Simulation summary

[rev-vdW-DF2] CH2CHCH2 adsorbed on Co/Si-terminated CoSi2(110), simulation cell of 1.21 nm² in the surface plane: work function at a coverage of 3.3 per nm² = 3.88 eV, mean atoms-in-molecules (Bader) net charge per adsorbate at 3.3 per square nanometre = -0.74 e, work function at a coverage of 4.9 per nm² = 3.61 eV, mean atoms-in-molecules (Bader) net charge per adsorbate at 4.9 per square nanometre = -0.87 e, work function at a coverage of 6.6 per nm² = 3.74 eV, mean atoms-in-molecules (Bader) net charge per adsorbate at 6.6 per square nanometre = -0.71 e
[rev-vdW-DF2] an adlayer of Al(CH3) on Al-terminated RuAl(100), 1.07 nm² cell: work function at a coverage of 8.4 per nm² = 4.67 eV, mean atoms-in-molecules (Bader) net charge per adsorbate at 8.4 per square nanometre = 0.03 e, work function at a coverage of 9.3 per nm² = 4.59 eV, mean atoms-in-molecules (Bader) net charge per adsorbate at 9.3 per square nanometre = 0.00 e
[r2SCAN] Rh [#225], free-standing (100) nanofilm (thickness 0.76 nm), 4 monolayers (remark: this method missed its lab check on elements' work functions; magnetic here, unlike the bulk, perhaps spuriously): workfunction ϕ = 5.03 eV
[r2SCAN] Mo [#229], free-standing (110) nanofilm (thickness 0.89 nm), 4 monolayers (remark: this method missed its lab check on elements' work functions): workfunction ϕ = 4.65 eV